Formula & Symmetry & System & Theory & Remark & Result & measured \\
\hline
Co5B2 & C2/c & - & SevenNet-l3i5 (machine-learned potential) & - & bulk modulus 243 GPa & - \\
Ti2GaN & P6_3/mmc & [0001] axis strained by +2.25%, remaining dimensions unchanged & hybrid DFT (HSE06) & - & calculated band gap 0.0 eV & - \\
Sc2Pt6B & Fm-3m & - & vdW-DF3-opt1 & - & volume 15 Å³/atom & - \\
HfFe6Ge6 & P6/mmm & - & AM05 & - & net magnetic moment 0.6 μB/atom & - \\
TaCo5Al4 & P4/mmm & at 3 GPa & DFT (r2SCAN) & - & lattice constant a 2.782 Å; lattice constant c 14.97 Å; density 8.365 g/cm³; mean distance to the nearest neighbour 2.442 Å; shortest distance from Al to its first shell of neighbours 2.415 Å; longest distance from Al to its first shell of neighbours 2.449 Å & - \\
C8H10N14O4 & P-1 & biaxially strained by -2% in the (001) plane & r²SCAN+D3(BJ) & doubtful & mean electron effective mass 3.05 m_e & - \\
Bi2O2S & Pnnm & biaxially strained by +1% in the (100) plane & hybrid DFT (HSE06) & - & longest distance from O to its first shell of neighbours 2.425 Å & - \\
Pb2Cd3SnS6 & P3m1 & - & TM & - & formation energy -0.6 eV/atom & - \\
Sc4Fe & I4/m & ε_[001] = +3%, uniaxial & DFT (r2SCAN) & - & mean transverse strain -0.903 % & - \\
CsCl-type NiTi & - & at 16 GPa & BEEF-vdW & - & bulk modulus 220 GPa & NiTi (B2, Pm-3m) at ambient pressure: bulk modulus = 140 GPa \\
Cr2B & I4/mcm & +2% uniaxial strain along [001] & DFT-PBEsol & doubtful: two programs disagree under PBEsol & extinction coefficient at 589 nm 3.812 & - \\
Au4B4TeSSe6 & P1 & - & hybrid DFT (HSE06) & - & calculated smallest direct gap 1.774 eV & - \\
Cu6MgGe & Amm2 & - & PET-OMat-S (machine-learned potential) & - & shear modulus (Hill average) 31.82 GPa; Young's modulus (Hill average) 87.29 GPa; highest zone-centre vibration of the computed cell 311.6 cm⁻¹; energy relative to the P4/mmm order 2.519 meV/atom; Poisson's ratio (Hill average) 0.371; longitudinal speed of sound in a polycrystal 4.512 km/s & - \\
ScPdSn2 & P4/nmm & - & PET-OMat-S (machine-learned potential) & - & volume 21 Å³/atom & - \\
CsAs4N3O6 & P6/mmm & - & DFT-PBEsol & - & mean electron effective mass 0.43 m_e & - \\
LiScSe2 & P3m1 & - & DFT (r2SCAN) & - & lowest optical phonon at the zone centre (negative if imaginary) 110.0 cm⁻¹ & - \\